DFT results

α-cristobalite SiO2 (101) with silanol number αOH = 4.9 nm⁻² (single silanols), Ga atom (in C2H6GaO; bonded to O and C, and to 2 O of the surface) of the adsorbed product of the step O-GaEt2* + H2O → O-GaEt(OH)* + C2H6 (earlier: GaEt3 binds at O-H and loses Et as C2H6), coverage = 0.61/nm2
functional: r2SCAN+rVV10
remark: the product may have lower forms
Ga–O bond length: 1.82 angstrom
Ga–C bond length: 1.95 angstrom
distance from Ga to the nearest surface O atom: 1.81 angstrom
longest Ga–O(surf) bond length: 2.16 angstrom
Δz above the uppermost heavy atom of the adsorbate-free surface: 1.0 angstrom